According to DFT-r2SCAN, Ca2Au2In (space group Immm) has an atomic volume of 24.6 Å3/atom.
According to DFT-r2SCAN, YbPb (space group P4/mmm) has a hyperbolic window width of 0.00 eV and a mean imaginary dielectric constant ε₂ due to interband transitions at wavelengths of 800 to 2500 nm of 43.
According to DFT-r2SCAN, ordered Sr₀.₅Ca₀.₅O (space group No. 141) has a shear modulus of 68.0 GPa, a Young modulus of 167 GPa, a Poisson's ratio ν of 0.23, a calculated density of 4.27 g/cm^3, a bulk modulus of 104 GPa and a universal anisotropy index (5G_V/GR + KV/KR − 6) of 0.03.
According to r2SCAN+rVV10, Na₂SnAs₂Se₆ (space group No. 147) has a mh (∥ ab) of 1.1 m_0 and a hole effective mass along c of 2.1 m_0.
According to DFT-r2SCAN, Ta₁₂V (space group No. 166) has an atomic volume of 18.2 Å3/atom.
At the r2SCAN+U level, MgCoO₃ (space group No. 62) shows an electron effective mass along [010] of 0.95 m_0, an electron effective mass along [001] of 1.2 m_0 and an electron effective mass along [100] of 1.4 m_0.
According to DFT-r2SCAN, SrPd₂P (space group No. 62) has a plasma energy ħω_p of 2.30 eV, a √⟨v_F²⟩ of 2.97 ×10⁵ m/s, a ρλ of 29.9 ×10⁻¹⁶ Ω m², a minimum plasma frequency of 1.26 eV, a ħω_p (max) of 2.95 eV and a ρ × λ (best axis) of 20.0 ×10⁻¹⁶ Ω m².
At the DFT-HSE06 level, CsLaGeSe₄ (space group No. 4) shows a calculated Eg (direct) of 2.71 eV and a calculated band gap including spin-orbit coupling of 2.50 eV.
According to DFT-r2SCAN, Ti3Ru4Al (space group R-3m) has an ε2 at 0.5 eV excluding the intraband (Drude) term of 48, an ε2 at 0.75 eV excluding the intraband (Drude) term of 14, an ε2 at 1 eV excluding the intraband (Drude) term of 5.5, an ε2 at 1.25 eV excluding the intraband (Drude) term of 5.2, an ε2 at 1.5 eV excluding the intraband (Drude) term of 16 and an ε2 at 2 eV excluding the intraband (Drude) term of 34.
According to DFT-r2SCAN, CoNi2ZnN (space group P4/mmm) has a D(EF) of 0.35 per eV per atom.
At the r2SCAN shifted to the HSE06 gap level, Li2HgPdF8 (space group Cmmm) shows a refractive index extrapolated to infinite wavelength of 1.70, an ε∞ of 2.90, a real part of the complex refractive index at 589 nm of 1.74, a double refraction at long wavelengths of 0.107, a birefringence Δn at 589 nm of 0.119 and an Abbe's number of 25.
At the DFT-r2SCAN level, HfCuAu₄ (space group No. 12) shows a Fermi-level DOS including spin-orbit effects of 0.46 per eV per atom.